Calculated properties

Formula & Space group & Method & Remark & Largest atomic moment [μB] & Magnetisation [T] & Lead of parallel spins over the best other order [meV per magnetic atom] \\
\hline
Mo3(P2O7)2 & P-1 & r²SCAN+U & - & 2.55 & 0.00 & -2 \\
MoSi7Se8S7Cl & No. 1 & optB88-vdW & the magnetic order is undecided & 1.83 & 0.06 & -1 \\